First-principles data

Formula & Symmetry & System & Functional & Remark & Result \\
\hline
(110)-oriented InGa surface & No. 221 & thickness t = 12.5 Å & PBEsol & - & E_vac − E_F 3.97 eV \\
HfTiS2Se2 & - & In substituting for Hf in a sheet, 25% In & r²SCAN & - & E_vac − E_F 6.08 eV \\
FeCoPt2 & No. 47 & - & PBEsol & - & total magnetic moment per atom 1.38 Bohr magnetons per atom \\
Th2S3-type titanium sesquioxide & - & - & AM05 & doubtful: the gap is so narrow that the bands may be crossed or inverted & calculated smallest valence-to-conduction band gap at the same k-point 0.165 eV \\